Computed values

- HfCoSn in F-43m: r²SCAN volume 19 Å³ per atom
- Zn₇Ge(SH)₁₆ in C2, no. 5: r²SCAN volume 17 Å³ per atom
- Na₅TlC₁₂(BH₄)₂ in P2₁/m, no. 11: r2SCAN+rVV10 volume 11 Å³ per atom
- intermetallic WGa₃ in Immm, no. 71: r²SCAN volume 15 Å³ per atom
- La₁₆TbIr₁₅O₄₈ (lanthanum terbium iridium oxide) in P1̄, no. 2: r2SCANh volume 13 Å³ per atom
- NbNi6Si in Pm-3m: r²SCAN volume 11 Å³ per atom
- Ti₂Ge (titanium germanide) in P6₃/mmc, no. 194: r²SCAN volume 16 Å³ per atom
- HgAu₇TcSb₇F₄₈ in P1, no. 1: r2SCAN+rVV10 volume 15 Å³ per atom